First-principles data

At the HSE06 level, a neutral hafnium vacancy defect (site 2 of 2) in Hf3Ti2N5 [I4/mmm, No. 139] (50-atom host supercell, chemical potentials taken from the elemental phases) (remark: doubtful: it includes the strain energy of another functional's geometry) shows an energy of formation of 1.77 eV.
At the SOGGA level, Cu2B2S2TeSe [C2, No. 5] shows a mixing energy relative to CuBSSe and CuBSTe in the I212121 structure of 8.093 meV atom⁻¹.
According to r2SCAN, a neutral zinc vacancy defect (7-fold site) in Ca2Au3Zn6 [P31m, No. 157] (33-atom host supercell) has a density of states within about 0.4 eV of the Fermi energy of 0.397 states/eV per atom.
At the r2SCAN+rVV10 level, a substitutional cadmium impurity at the magnesium site (next to 4 In and 8 Mg) in Mg6InAl [P4/mmm, No. 123] (sublattice concentration 1/24) shows a density of states within about 0.4 eV of the Fermi energy of 0.389 states/eV per atom.
According to r2SCAN+SOC, a neutral arsenic interstitial in La4AsTe7 [P-4m2, No. 115] (24-atom host supercell, chemical potentials taken from the elemental phases) (remark: doubtful: it includes the strain energy of another functional's geometry) has an energy of formation of 3.31 eV.
According to PBEsol, Mo substituting for Ti in TiIr4Zn2Ga [P4/mmm] (1 in 4) has an energy of substitution of 2.53 eV.
At the PBEsol level, the (010) surface of InGa2AsSb2 [Imm2] (12.9 Å film) shows an E_vac − E_VBM of 4.64 eV.
According to HSE06, ZrCu2Si2 (100) [I4/mmm, No. 139] (5.6 Å thick film) (remark: doubtful: it includes the strain energy of another functional's geometry) has a surface energy of 1.87 J m⁻².
According to PBEsol, Ba3In2Ge2 [Immm, No. 71] has a density of states within about 0.4 eV of the Fermi energy of 0.509 states/eV per atom.
At the PBEsol level, a substitutional indium impurity at the aluminum site (next to 12 Al) in Cu2Al5 [R-3m, No. 166] (sublattice concentration 1/35) shows a density of states within about 0.4 eV of the Fermi energy of 0.354 states/eV per atom.
At the optB86b-vdW level, a neutral aluminum interstitial in Ag5Al [P4/mmm, No. 123] (Ag-rich limit, 24-atom supercell) (remark: doubtful: it includes the strain energy of another functional's geometry) shows an energy of formation of 2.39 eV.
At the PBEsol level, ZrMo3C2N2 [C2/m, No. 12] shows a density of states within about 0.2 eV of the Fermi energy of 0.315 states/eV per atom, a G_H of 193.1 GPa, an E_VRH of 482.3 GPa, a Poisson's ratio (Hill) of 0.249, a v_L (polycrystal) of 8.277 km/s and a shear sound speed (polycrystalline) of 4.787 km/s.
According to BEEF-vdW, MgCu2Zn10 [P-1, No. 2] has a density of states within about 0.4 eV of the Fermi energy of 0.277 states/eV per atom.
According to PBEsol, a neutral scandium vacancy defect (site 2 of 3) in Sc5BiSe4 [Immm, No. 71] (30-atom host supercell, chemical potentials taken from the elemental phases) has an energy of formation of 1.00 eV.
At the r2SCAN level, TaRuCoZn (110) [F-43m, No. 216] (8.5 Å thick film) shows a mean nearest-neighbor separation of 2.498 Å, a film thickness measured between the outermost atomic centers of 6.853 Å and a shortest nearest-neighbor distance of 2.460 Å.
At the r2SCAN level, Fe2PdMn6 [C2/m, No. 12] (remark: not the ground state; doubtful) shows a density of states within about 0.4 eV of the Fermi energy of 0.800 states/eV per atom, a spin polarisation of the electronic states near the Fermi level of 17.53 % and a largest on-site spin moment of 3.911 μ_B.